Formula, Symmetry, Method, Result
SrRhIrGe2, P4/nmm, r²SCAN, 4p orbital population per Ge atom (occupied states) 2.9; centroid of the occupied Ge 4p PDOS (EF = 0) -3.69 eV
HfTi12Sn3, Pmmm, r²SCAN, 5p orbital population per Sn atom (occupied states) 3.4; centroid of the occupied Sn 5p PDOS (EF = 0) -3.05 eV